First-principles data

Formula; Case; Method; Remark; Result
N2H4* → 2 NH2* on F-precovered Mo(110) (10.7 F/nm²); 1.12 nm² cell; r2SCAN+rVV10//rev-vdW-DF2; "the same calculation in rev-vdW-DF2 missed its lab check on clean surfaces' barriers; the layer has a lower arrangement that the search missed"; "activation barrier from the adsorbed reactant 0.71 eV; reverse activation barrier from the separately adsorbed products 3.12 eV; energy of the transition state less that on the clean surface, both relative to the gas 0.03 eV"
AlClF* ⟶ AlCl* + F* at the Al-terminated (110) facet of γ-phase TiAl; -; optB88-vdW//rev-vdW-DF2; the same calculation in rev-vdW-DF2 missed its lab check; activation barrier from the adsorbed reactant 0.57 eV
the reaction Si2H6* → SiH3SiH2* + H* on Si-terminated TaSi2(10-12); -; RPBE//rev-vdW-DF2; "an adsorbate has partly split; it probably has a faster way to split; the saddle is mainly another motion than the bond's breaking; further bonds break past the saddle"; activation barrier from the adsorbed reactant 0.16 eV
decomposition step of surface-bound cyclic C(CO)CHCHCHCH to cyclic C(C)CHCHCHCH plus adsorbed O on Rh(211); -; r2SCAN+rVV10//rev-vdW-DF2; "the same calculation in rev-vdW-DF2 missed its lab check; the slab's lower magnetic state isn't used"; "activation barrier from the adsorbed reactant 0.85 eV; energy of the transition state relative to the gas-phase reactant -3.45 eV"
the reaction SiBr* → Br* + Si* on Si-terminated TiSi(210) (axes b < c < a); -; RPBE//rev-vdW-DF2; -; activation barrier from the adsorbed reactant 0.11 eV
the reaction Ti(NH2)Cl* → Ti(HCl)(NH)* on N/Ti-terminated TiN(100); -; rev-vdW-DF2; this method missed its lab check; activation barrier from the adsorbed reactant 3.12 eV
reaction SiOCH(CH2N(CH3)2)(CH3)* → dmap* + Si* on Ni/Si-terminated NiSi(010) (axes b < a < c); dmap: 1-dimethylamino-2-propoxide; optB88-vdW//rev-vdW-DF2; the same calculation in rev-vdW-DF2 missed its lab check; activation barrier from the adsorbed reactant 0.81 eV
reaction Mo((CH3)3CN)2(N(CH3)2)2(NH)* → Mo((CH3)3CN)2(N(CH3)2)2* + NH* on Mo/N-terminated β-Mo2N(001); -; rev-vdW-DF2; this method missed its lab check; activation barrier from the adsorbed reactant 0.55 eV
reaction CNH* → CN* + H* on Si-terminated ZrSi2(021) (axes c < a < b); -; rev-vdW-DF2; this method missed its lab check; activation barrier from the adsorbed reactant 0.75 eV
the reaction H2* → 2 H* on Ru(0001) precovered with 0.6 cymene per nm²; 1.59 nm² cell, cymene: p-cymene; r2SCAN+rVV10//rev-vdW-DF2; "the same calculation in rev-vdW-DF2 missed its lab check on clean surfaces' barriers; the top lies below the separated reactants or products"; "activation barrier from the adsorbed reactant -0.01 eV; reverse activation barrier from the separately adsorbed products 0.66 eV; energy of the transition state relative to the gas-phase reactant -0.65 eV"
loss of one H atom from adsorbed CH2CH to the surface, forming C2H2* and H*, on Si-terminated MoSi2(112) in the tetragonal phase; -; r2SCAN+rVV10//rev-vdW-DF2; "the same calculation in rev-vdW-DF2 missed its lab check; the surface itself rearranges"; activation barrier from the adsorbed reactant 1.47 eV
bond-breaking step that turns adsorbed PH2 into adsorbed PH plus hydrogen adatom on Al/Ir-terminated IrAl(110); -; optB88-vdW//rev-vdW-DF2; "the same calculation in rev-vdW-DF2 missed its lab check; the saddle is mainly another motion than the bond's breaking"; activation barrier from the adsorbed reactant 0.71 eV